C12H18N4O6 (P2_1/c)
functional: r²SCAN+rVV10
electrons per atom (filled shells, C 2p): 2.6
band centre from the valence band top (filled shells, C 2p): -5.06 eV
electrons per atom (filled shells, H 1s): 0.6
band centre from the valence band top (filled shells, H 1s): -5.01 eV
electrons per atom (filled shells, O 2p): 4.4
band centre from the valence band top (filled shells, O 2p): -4.62 eV

IrTl2K2O6 (C2/m)
functional: r2SCAN
electrons per atom (filled shells, K 3p): 5.9
band centre from the Fermi level (filled shells, K 3p): -13.77 eV
electrons per atom (filled shells, Tl 6s): 1.0
band centre from the Fermi level (filled shells, Tl 6s): -5.51 eV
electrons per atom (filled shells, Tl 6p): 0.7
band centre from the Fermi level (filled shells, Tl 6p): -4.25 eV

PaInTl2Cl8 (P2/m)
functional: r²SCAN+rVV10
electrons per atom (filled shells, Tl 6s): 1.9
band centre from the valence band top (filled shells, Tl 6s): -3.49 eV
electrons per atom (filled shells, Tl 6p): 0.7
electrons per atom (filled shells, In 5s): 1.9
band centre from the valence band top (filled shells, In 5s): -1.96 eV
electrons per atom (filled shells, In 5p): 0.7

C32H36N2O4S2 (P-1)
functional: r²SCAN+rVV10
electrons per atom (filled shells, C 2p): 2.8
band centre from the valence band top (filled shells, C 2p): -5.11 eV
electrons per atom (filled shells, H 1s): 0.7
band centre from the valence band top (filled shells, H 1s): -5.38 eV
electrons per atom (filled shells, O 2p): 4.4
band centre from the valence band top (filled shells, O 2p): -4.22 eV

C8H22N2O7 (P2_1)
functional: r²SCAN+rVV10
electrons per atom (filled shells, C 2p): 2.7
band centre from the valence band top (filled shells, C 2p): -4.48 eV
electrons per atom (filled shells, H 1s): 0.6
band centre from the valence band top (filled shells, H 1s): -5.41 eV
electrons per atom (filled shells, O 2p): 4.9
band centre from the valence band top (filled shells, O 2p): -3.12 eV

AgPtPdY (Pmmm)
functional: r2SCAN
electrons per atom (filled shells, Ag 4d): 9.7
band centre from the Fermi level (filled shells, Ag 4d): -5.61 eV

Ga6Au12Ba (R-3m)
functional: r2SCAN
electrons per atom (filled shells, Ba 5p): 6.0
band centre from the Fermi level (filled shells, Ba 5p): -13.81 eV
electrons per atom (filled shells, Au 5d): 9.7
band centre from the Fermi level (filled shells, Au 5d): -4.80 eV
electrons per atom (filled shells, Ga 4s): 1.4
band centre from the Fermi level (filled shells, Ga 4s): -6.79 eV

HfZn6Ba6S14 (I4/mcm)
functional: r2SCAN
electrons per atom (filled shells, Ba 5p): 6.0
band centre from the valence band top (filled shells, Ba 5p): -12.25 eV
electrons per atom (filled shells, Zn 3d): 10
band centre from the valence band top (filled shells, Zn 3d): -6.29 eV
electrons per atom (filled shells, Hf 5d): 2.7
electrons per atom (filled shells, S 3p): 5.3

In2NiMg2 (Ibam)
functional: r2SCAN
electrons per atom (filled shells, Ni 3d): 9.0
band centre from the Fermi level (filled shells, Ni 3d): -1.82 eV
electrons per atom (filled shells, In 5s): 1.4
band centre from the Fermi level (filled shells, In 5s): -5.54 eV
electrons per atom (filled shells, In 5p): 2.7
band centre from the Fermi level (filled shells, In 5p): -3.00 eV

Bi3AuBa3 (Imm2)
functional: r²SCAN+rVV10
electrons per atom (filled shells, Bi 6p): 4.3
band centre from the Fermi level (filled shells, Bi 6p): -2.22 eV

NdOCl (P4/nmm)
functional: r2SCAN
electrons per atom (filled shells, Nd 5d): 1.2
band centre from the valence band top (filled shells, Nd 5d): -1.97 eV
electrons per atom (filled shells, O 2p): 4.8
band centre from the valence band top (filled shells, O 2p): -1.14 eV
electrons per atom (filled shells, Cl 3p): 5.5
band centre from the valence band top (filled shells, Cl 3p): -1.97 eV

Sr2Mn3H2P4O16 (P2_1/c)
functional: r²SCAN+U
electrons per atom (filled shells, O 2p): 5.1
band centre from the valence band top (filled shells, O 2p): -4.10 eV